{"compound": "half-Heusler GdNiBi", "method": "DFT-PBEsol", "bulk modulus [GPa]": 88}
{"compound": "CuZn7In16O32", "space_group": "#215", "method": "r2SCANh", "remark": "the magnetic order is undecided", "magnetization M [μ_B/atom]": 0.0}